Simulation summary

crystal	space group	case	functional	remark	result
La-doped HfO2/SiO2 on Si(001)	-	Si atom (bonded to 2 O at 1.63 to 1.65 Å and 2 Si at 2.36 to 2.38 Å; bonded to the added O; 0.4 Å into the Si from the Si/SiO2 interface at the channel's lower face) at a Si dangling bond (backed by two Si and one O) with added OH (charge 0; 0.7 Å into the amorphous SiO2 from the Si/SiO2 interface at the channel's lower face) in a stack	PBEsol ΔSCF on HSE06 geometries	atoms' shifts narrowly missed their lab check; one small model of the interface; the frozen core made Si's shifts 12% too large in test molecules	core-level Si 2p binding-energy shift (relative to the same atom without the defect) 0.42 eV; initial-state part of the Si 2p shift (relative to the same atom without the defect) 0.30 eV; final-state (screening) part of the Si 2p shift (relative to the same atom without the defect) 0.12 eV
heteroepitaxial Si$_{0.5}$Ge$_{0.5}$ on Si(001) constrained to the substrate's in-plane lattice constant	-	Si atom (bonded to 3 Si at 2.34 to 2.48 Å; 2.0 Å from the defect's centre; 7.7 Å into the Si0.5Ge0.5 from the other interface) at a Ge vacancy (charge 0; 7.8 Å into the Si0.5Ge0.5 from the interface) in a stack	PBEsol ΔSCF on HSE06 geometries	atoms' shifts narrowly missed their lab check; one small model of the interface; the frozen core made Si's shifts 12% too large in test molecules	core-level Si 2p binding-energy shift (relative to the mean line inside the Si0.5Ge0.5 without the defect) -0.14 eV; initial-state part of the Si 2p shift (relative to the mean line inside the Si0.5Ge0.5 without the defect) 0.22 eV; final-state (screening) part of the Si 2p shift (relative to the mean line inside the Si0.5Ge0.5 without the defect) -0.36 eV
4H-SiC	#186	S$_\text{C}$-N$_\text{C}$ complex, 4H polytype, charge +1, on the C site with 4 Si at 1.88 to 1.90 Å and the C site with 4 Si at 1.89 Å, atom: Si with 2 C at 1.85 to 1.86 Å, 1 N at 1.87 Å, 3 Si at 2.40 to 2.58 Å and 1 S at 2.48 Å, 1.9 Å from the defect	HSE06 ΔSCF on r²SCAN geometries	such values missed their lab check; the frozen core may make Si's shifts 10 to 20% too large	core-level Si 2p binding-energy shift (relative to the same site in the perfect crystal) 0.02 eV; core-level Si 2p binding-energy shift (relative to the mean over Si's sites in the perfect crystal) 0.00 eV
orthorhombic Hf0.5Zr0.5O2(100) on amorphous SiO2	-	Si atom (bonded to 4 O at 1.59 to 1.65 Å; 1.7 Å from the defect's centre; 0.3 Å into the amorphous SiO2 from the interface) at an O vacancy (charge +2; 1.9 Å into the amorphous SiO2 from the interface) in a stack	PBEsol ΔSCF on HSE06 geometries	atoms' shifts narrowly missed their lab check; one small model of the interface; the alloy is an ordered stand-in; includes a wider rearrangement of the stack; atoms move off their sites; the defect has rebonded away from its first site; the frozen core made Si's shifts 12% too large in test molecules	core-level Si 2p binding-energy shift (relative to the mean line inside the amorphous SiO2 without the defect) -0.53 eV; initial-state part of the Si 2p shift (relative to the mean line inside the amorphous SiO2 without the defect) 0.05 eV; final-state (screening) part of the Si 2p shift (relative to the mean line inside the amorphous SiO2 without the defect) -0.58 eV
a-SiO$_{2}$ on monolayer MoS$_{2}$	-	Si atom (bonded to 3 O at 1.62 to 1.66 Å and 1 Si at 2.35 Å; 1.6 Å from the defect's centre; 3.1 Å into the amorphous SiO2 from the interface) at an O vacancy (charge 0; 1.8 Å into the amorphous SiO2 from the interface) in a stack	PBEsol ΔSCF on HSE06+D3(BJ) geometries	atoms' shifts narrowly missed their lab check; one small model of the interface; the frozen core made Si's shifts 12% too large in test molecules	core-level Si 2p binding-energy shift (relative to the same atom without the defect) -0.76 eV; initial-state part of the Si 2p shift (relative to the same atom without the defect) -0.32 eV; final-state (screening) part of the Si 2p shift (relative to the same atom without the defect) -0.44 eV
SiO$_{2}$-covered Si$_{3}$N$_{4}$	-	Si atom (bonded to 1 O at 1.62 Å and 3 N at 1.68 to 1.77 Å; bonded to the added O; 2.2 Å into the amorphous Si3N4 from the interface) at interstitial O (charge 0; 2.4 Å into the amorphous Si3N4 from the interface) in a stack	PBEsol ΔSCF on HSE06 geometries	atoms' shifts narrowly missed their lab check; one small model of the interface; atoms move off their sites; the frozen core made Si's shifts 12% too large in test molecules	core-level Si 2p binding-energy shift (relative to the same atom without the defect) -0.39 eV; initial-state part of the Si 2p shift (relative to the same atom without the defect) -0.73 eV; final-state (screening) part of the Si 2p shift (relative to the same atom without the defect) 0.34 eV
SiO$_{2}$-covered Si(001) strained by 1.5% in biaxial compression	-	Si atom (bonded to 4 O at 1.53 to 1.68 Å; 1.5 Å from the defect's centre; 4.0 Å into the amorphous SiO2 from the interface) at an O dangling bond (backed by one Si) (charge -1; 5.4 Å into the amorphous SiO2 from the interface) in a stack	PBEsol ΔSCF on HSE06 geometries	atoms' shifts narrowly missed their lab check; one small model of the interface; the frozen core made Si's shifts 12% too large in test molecules; includes this model's interface dipole	core-level Si 2p binding-energy shift (relative to the mean line inside the Si without the defect) 0.89 eV; initial-state part of the Si 2p shift (relative to the mean line inside the Si without the defect) -1.43 eV; final-state (screening) part of the Si 2p shift (relative to the mean line inside the Si without the defect) 2.32 eV
SiO$_{2}$/Si$_{0.5}$Ge$_{0.5}$(001) strained to Si	-	Si atom (bonded to 3 O at 1.62 to 1.66 Å and 1 Si at 2.47 Å; 1.3 Å from the defect's centre; 5.6 Å into the amorphous SiO2 from the interface) at an O vacancy (charge 0; 5.6 Å into the amorphous SiO2 from the interface) in a stack	HSE06 ΔSCF	atoms' shifts narrowly missed their lab check; one small model of the interface; the alloy is an ordered stand-in; the frozen core made Si's shifts 12% too large in test molecules	core-level Si 2p binding-energy shift (relative to the same atom without the defect) -0.56 eV
model 4 of a 4H-SiC slab with SiO$_{2}$-covered polar surfaces	-	Si atom (bonded to 4 C at 1.87 to 1.92 Å; 2.9 Å from the defect's centre; 3.2 Å into the 4H-SiC from the interface at the Si face (0001) of 4H-SiC) at a regular C-C bond with added O (charge 0; 0.5 Å into the 4H-SiC from the interface at the Si face (0001) of 4H-SiC) in a stack	r²SCAN ΔSCF on HSE06 geometries	atoms' shifts narrowly missed their lab check; one small model of the interface; a bond of the stack has broken; the named bond stays whole, and another breaks; the frozen core made Si's shifts 12% too large in test molecules	core-level Si 2p binding-energy shift (relative to the same atom without the defect) 0.01 eV
rhombohedral perovskite LaAlO$_{3}$	-	Sr$_\text{La}$-Si$_\text{Al}$ complex, charge 0, atom: Si with 6 O at 1.80 to 1.83 Å, part of the defect	HSE06 ΔSCF on r²SCAN geometries	such values missed their lab check; the frozen core may make Si's shifts 10 to 20% too large	core-level Si 2p binding-energy shift (relative to Si on Al's site at charge +1) -0.12 eV
SiO2 on Si0.75Ge0.25(001) strained to Si	-	Si atom (bonded to 3 Si at 2.37 to 2.38 Å; 3.8 Å from the defect's centre; 1.7 Å into the Si0.75Ge0.25 from the interface) at a Si vacancy (charge 0; 2.0 Å into the Si0.75Ge0.25 from the interface) in a stack	HSE06 ΔSCF	atoms' shifts narrowly missed their lab check; one small model of the interface; the alloy is an ordered stand-in; atoms move off their sites; the frozen core made Si's shifts 12% too large in test molecules	core-level Si 2p binding-energy shift (relative to the same atom without the defect) -0.79 eV
HfZrO4	Pc	Si on Hf's site next to Ta on Hf's site, polar orthorhombic phase, Hf and Zr in alternate (001) planes, charge -1, atom: Si with 3 O at 1.73 to 1.79 Å, part of the defect	r²SCAN ΔSCF	such values missed their lab check; the frozen core may make Si's shifts 10 to 20% too large	core-level Si 2p binding-energy shift (relative to Si on Hf's site at charge 0) -2.89 eV; initial-state part of the Si 2p shift (relative to Si on Hf's site at charge 0) -2.06 eV; final-state (screening) part of the Si 2p shift (relative to Si on Hf's site at charge 0) -0.83 eV
HfO$_{2}$-on-silicon system with (001) substrate orientation	-	Si atom (bonded to 1 H at 1.51 Å, 1 O at 1.67 Å and 2 Si at 2.34 to 2.37 Å; bonded to the added H; 0.5 Å into the Si from the interface) at an O vacancy with added 2 H (charge 0; at the interface) in a stack	r²SCAN ΔSCF on HSE06 geometries	atoms' shifts narrowly missed their lab check; one small model of the interface; the frozen core made Si's shifts 12% too large in test molecules	core-level Si 2p binding-energy shift (relative to the same atom without the defect) -0.63 eV
polar-oriented Al$_{0.25}$Ga$_{0.75}$N with Si$_{3}$N$_{4}$ overlayers	-	Si atom (bonded to 3 N at 1.73 to 1.77 Å and 1 Si at 2.64 Å; 1.3 Å from the defect's centre; 3.3 Å into the amorphous Si3N4 from the interface at the N face (000-1) of Al0.25Ga0.75N) at an N vacancy (charge -1; 4.0 Å into the amorphous Si3N4 from the interface at the N face (000-1) of Al0.25Ga0.75N) in a stack	PBEsol ΔSCF on HSE06 geometries	atoms' shifts narrowly missed their lab check; one small model of the interface; a bond of the stack has broken; the frozen core made Si's shifts 12% too large in test molecules	core-level Si 2p binding-energy shift (relative to the mean line inside the amorphous Si3N4 without the defect) -1.46 eV; initial-state part of the Si 2p shift (relative to the mean line inside the amorphous Si3N4 without the defect) -1.00 eV; final-state (screening) part of the Si 2p shift (relative to the mean line inside the amorphous Si3N4 without the defect) -0.46 eV
amorphous SiO$_{2}$ film on amorphous InGaZnO$_{4}$	-	Si atom (bonded to 3 O at 1.58 to 1.69 Å and 1 Si at 2.39 Å; 1.4 Å from the defect's centre; 2.0 Å into the amorphous SiO2 from the interface) at an O vacancy (charge 0; 3.2 Å into the amorphous SiO2 from the interface) in a stack	PBEsol ΔSCF on HSE06 geometries	atoms' shifts narrowly missed their lab check; one small model of the interface; the frozen core made Si's shifts 12% too large in test molecules	core-level Si 2p binding-energy shift (relative to the same atom without the defect) -0.53 eV; initial-state part of the Si 2p shift (relative to the same atom without the defect) -0.11 eV; final-state (screening) part of the Si 2p shift (relative to the same atom without the defect) -0.42 eV
Si$_{4}$O$_{5}$N$_{2}$-on-silicon system with (001) substrate orientation	-	Si atom (bonded to 2 O at 1.64 to 1.67 Å, 1 N at 1.73 Å and 1 Si at 2.42 Å; 1.5 Å from the defect's centre; 1.5 Å into the amorphous Si4O5N2 from the interface) at an N vacancy (charge 0; spin moment 1 μB; 0.4 Å into the amorphous Si4O5N2 from the interface) in a stack	r²SCAN ΔSCF on HSE06 geometries	atoms' shifts narrowly missed their lab check; one small model of the interface; the mean of any spin-split line; the frozen core made Si's shifts 12% too large in test molecules; includes this model's interface dipole	core-level Si 2p binding-energy shift (relative to the mean line inside the Si without the defect) 2.59 eV